Ca₂Mg₃In₂ (#12) was studied in r2SCAN, where its reflectance at a wavelength of 450 nm equals 63 %, its reflectance at a wavelength of 550 nm equals 66 %, its reflectance at a wavelength of 633 nm equals 68 % and its reflectance at a wavelength of 650 nm equals 68 %.
BaCaAu₃ (#63) was studied in r2SCAN, where its theoretical band gap equals 0.00 eV.
CsY(CO₃)₂ (#15) was studied in r2SCAN, where its principal component of the electric field gradient at the carbon site equals 2.81 ×10²¹ V/m² and its η of the EFG at C equals 0.20.
Within r²SCAN+U, Rb₂InMoF₆ (#225) is found to have a mean atoms-in-molecules (AIM) basin volume for Rb of 28.7 Å^3, a mean atoms-in-molecules (AIM) basin volume for In of 24.3 Å^3, a mean atoms-in-molecules (AIM) basin volume for Mo of 12.6 Å^3 and a mean atoms-in-molecules (AIM) basin volume for F of 17.0 Å^3.
V₃W₃Al (#2) was studied in r2SCAN, where its mean atoms-in-molecules (AIM) basin volume for V equals 11.6 Å^3, its mean atoms-in-molecules (AIM) basin volume for W equals 19.3 Å^3 and its mean atoms-in-molecules (AIM) basin volume for Al equals 9.8 Å^3.
Ba₂PdCuSn₄ (#38) was studied in r2SCAN, where its theoretical band gap with SOC equals 0.00 eV.
Within r²SCAN+rVV10, C₁₂H₂₂CdCl₂N₄S₂ (#2) is found to have a B/G of 2.61, a compressional wave velocity of 3.85 km/s, a shear-wave speed cs of 1.94 km/s, a mean sound velocity vm of 2.17 km/s, a Debye temperature θD of 297 K and an amorphous limit of the lattice thermal conductivity of 0.90 W/m·K.
Within r2SCAN, Li₂Nb₂OsIrGa₂ (#115) is found to have a spectral width of the hyperbolic regime of 0.00 eV and a mean imaginary part of the interband dielectric function from 800 to 2500 nm of 3.8.
Within r2SCAN, V₄MoMn₅ (#123) is found to have a local magnetic moment on Mo of -0.89 Bohr magnetons.
Cu₃Zn(OH)₆Cl₂ (#164) was studied in r²SCAN+U+rVV10, where its hull distance equals 5 meV per atom and its ρ equals 3.72 g/cm³.
TiW₂Ru₅B₂ (#127) was studied in r2SCAN, where its unscreened Drude plasma energy equals 3.02 eV, its minimum Drude plasma frequency over polarization directions equals 1.38 eV, its αs (opaque sample) equals 44 %, its visible light transmittance of a 10 nm film equals 12 %, its spectral width of the hyperbolic regime equals 0.35 eV and its mean imaginary part of the interband dielectric function from 800 to 2500 nm equals 19.
Ca3PtIn3Sn2 (P-62m) was studied in r2SCAN, where its Pt 5d PDOS per atom integrated over occupied states equals 9.1, its EF-referenced center of mass of the occupied Pt 5d partial DOS equals -2.99 eV, its In 5s PDOS per atom integrated over occupied states equals 1.2, its EF-referenced center of mass of the occupied In 5s partial DOS equals -5.70 eV, its In 5p PDOS per atom integrated over occupied states equals 2.4 and its EF-referenced center of mass of the occupied In 5p partial DOS equals -2.91 eV.